DFT results

We ran RPBE//r2SCAN+rVV10 on the previously adsorbate-free (110) face of rutile-structure TiO2 loaded with 7.8 HBr per square nanometer (1.15 nm² surface cell) (remark: a rebuilt layer, which a real surface needn't reach; sensitive to the slab's thickness) and found that its change in the vacuum level from the unmodified surface, with potentials aligned deep in the slab is 1.38 eV.